* beta-trisilicon tetranitride, O-on-N substitution paired with a Ge-on-Si substitution, charge 0, spin 1/2, on the N site with 3 Si at a mean 1.73 Å, about Cs symmetry, nucleus: N with 2 Si at 1.72 Å and 1 Ge at 1.84 Å, 1.84 Å from the atom with the most spin: r²SCAN on HSE06 geometries (remark: this charge is never the stable one; in a test radical the isotropic part was over 25% off the all-electron value) ¹⁴N isotropic hyperfine coupling constant 16.0 MHz, ¹⁴N anisotropic hyperfine constant b (A∥ = a + 2b) 8.16 MHz